[PBEsol] GeSn3O8 [Immm]: atomic volume = 11.5 Å³ per atom
[PBEsol] Co₅FeMnPt [Pmmm]: E_form = 0.01 eV/atom
[PBE] TiSn2Se6, sheet, -3% uniaxial strain along a shortest lattice vector: workfunction = 5.65 eV
[PET-OMat-S (machine-learned potential)] collapsed tetragonal As₂CaFe₂, -1.6% isotropic strain within the (110) plane (remark: without LO-TO splitting): ω_max(Γ) = 321 cm^-1